Formula & Space group & Case & Theory & Result \\
\hline
α-Al$_2$O$_3$ & R$\bar{3}$c & Ru$_{\mathrm{Al}}$, net spin 3 μB at charge +2 and 2 μB at charge +1 & HISS & mass-weighted displacement ΔQ between charge states +2 and +1 0.96 amu^½ Å; maximum atomic displacement between charge states +2 and +1 0.09 Å \\
monoclinic HfO2 & P21/c & Mo on Hf's site, net spin 2 μB at charge 0 and 3 μB at charge -1 & DD-r2SCAN & mass-weighted displacement ΔQ between charge states 0 and -1 3.02 amu^½ Å; maximum atomic displacement between charge states 0 and -1 0.30 Å \\